{"formula": "Fr2US3", "sg": "C2/m, monoclinic", "xc": "r2SCAN+rVV10", "me* (DOS) [m₀]": 6.8, "effective density of states in the conduction band at 300 K [cm^-3]": 4.5e+20, "CB1–CB2 separation within the CBM spin channel [eV]": 0.06, "energy distance to the bottom of the conduction band of opposite spin [eV]": 1.01, "mh [m₀]": 5.4, "hole density-of-states effective mass [m₀]": 7.2}